First-principles data

Within DFT (r2SCAN), AgF<sub>6</sub>Pb [No. 2] is found to have an energy above hull of 2 meV/atom, a cohesive energy of 3.15 eV/atom, a density of 5.81 g/cm³ and a formation energy with spin-orbit coupling of -1.747 eV/atom.